Task: estimate the r2SCAN result for HfZrTaN₃ (#15) (remark: doubtful: the cell and its end members may not have kept one structure).
Answer: ΔH_mix relative to Hf₂TaN₃ (Immm) and Zr₂TaN₃ (Immm) -1.383 meV/atom

Q: What does PBEsol give for HfZr₃Ta₂N₆ (#5) (remark: doubtful: the cell and its end members may not have kept one structure)?
A: The ΔH_mix relative to Hf₂TaN₃ (Immm) and Zr₂TaN₃ (Immm) is -1.693 meV/atom.